DFT results

Pb3Sn2Se2Te3 [I4mm, No. 107] (uniaxial strain ∥ [110]: -3%) was studied in DFT-PBE (remark: doubtful: the gap is so narrow that the bands may be inverted), where its CBM effective mass equals 0.17 m0.
ZrTiS2Se2 [P3m1, No. 156] (-4.5% (0001) biaxial strain, out-of-plane dimension fixed) was studied in PBE+D3(BJ) (remark: without LO-TO splitting), where its highest Γ-point phonon frequency equals 380 cm⁻¹.
Within SevenNet-0 (machine-learned potential), CoVO4 [Cmmm] is found to have a lowest zone-center optical phonon frequency (negative if imaginary) of -248.1 cm⁻¹.
BaCaPd4As4 [I4/mmm, No. 139] was studied in vdW-DF-C09, where its N(E) within ~0.2 eV of E_F equals 0.352 states/eV per atom.
Within optB88-vdW, Mg2CdWTe6 [Imm2] (remark: doubtful: it includes the strain energy of another functional's geometry) is found to have a ΔE_f of -0.1 eV per atom.
BiGaN2 [P3m1, No. 156] was studied in PET-MAD-S 1.6 (machine-learned potential), where its ΔE_f equals 0.3 eV per atom.
NaY2ScS4 [C2/m] was studied in DFT-PBE, where its shortest center-to-vertex distance in the Na coordination polyhedron equals 2.755 angstrom and its maximum first-shell Na–neighbour separation r_max equals 2.788 angstrom.
Within vdW-DF-cx, TaWCo6 [P4/mmm] is found to have a N(E) within ~0.2 eV of E_F of 0.930 states/eV per atom.
HgZnS2 [P63mc, No. 186] (uniaxial strain ∥ [11-20]: +1.6%) was studied in WC, where its volume per atom equals 23 Å^3/atom.
Within DFT (LDA), TaNb2CN2 [Immm, No. 71] is found to have a N(E) within ~0.2 eV of E_F of 0.416 states/eV per atom.
tetragonal PbTiO3 [P4mm] was studied in mBJ, where its theoretical minimum direct band gap equals 3.704 eV.
Within PBE+D3(BJ), NbReS2Se2 [P3m1, No. 156] is found to have a density of 7.352 g/cm³, an avg. NN distance r_NN of 2.466 angstrom, a lattice parameter along the a axis of 3.312 angstrom, a cell length c of 11.92 angstrom and a mean Re-site bond distance (CN = 6) of 2.459 angstrom.
Within vdW-DF2, Li7TaO6 [R3, No. 146] (-1.5% strain along [0001], no Poisson relaxation) is found to have a theoretical E_g of 4.5 eV.
Sn4Ge3Si5 [Cm, No. 8] (at a pressure of 6 GPa) was studied in DFT-PBEsol, where its maximum first-shell Si–neighbour separation r_max equals 2.568 angstrom and its volumetric change equals -8.085 %.
Within DFT (LDA), GaAl2B3As6 [P3m1, No. 156] is found to have a volume per atom of 18 Å^3/atom.
CuW [P4/mmm, No. 123] was studied in DFT-PBEsol, where its N(E) within ~0.2 eV of E_F equals 0.787 states/eV per atom and its avg. Fermi velocity v_F equals 5.015 10⁵ m/s.
Within optB88-vdW, Ti3SSe5 [P3m1, No. 156] is found to have a ΔE_f of -1.3 eV per atom.
BST 50/50 [P4/mmm, No. 123] (ordering with P4/mmm symmetry, 33% of pairs unlike) was studied in SevenNet-l3i5+D3(BJ) (machine-learned potential), where its volume per atom equals 12 Å^3/atom.
YScAlN3 [P3m1, No. 156] was studied in PET-OMat-S (machine-learned potential), where its volume per atom equals 12 Å^3/atom.
InAlN2 [P3m1] (+1.5% biaxial strain in the (0001) plane) was studied in MACE-MPA-0 (machine-learned potential), where its volume per atom equals 13 Å^3/atom.
HfZrO4 [Pc] (-1.5% biaxial strain in the (100) plane) was studied in DFT-PBE, where its strain energy equals 7.027 meV/atom and its average in-plane normal stress (+ tensile, − compressive) equals -6.130 GPa.
Ga3PAs2 [I-4m2] was studied in PET-OMAD-S (machine-learned potential), where its volume per atom equals 22 Å^3/atom.
Within DFT-PBEsol, InZnAlO4 [R3m, No. 160] is found to have a density of 5.450 g/cm³, an avg. NN distance r_NN of 1.971 angstrom, a lattice parameter along the a axis of 3.279 angstrom and a mean In-site bond distance (CN = 3) of 1.954 angstrom.
CoPd2Ni [Cm, No. 8] was studied in DFT-PBEsol, where its magnetization M equals 0.8 Bohr magnetons per atom.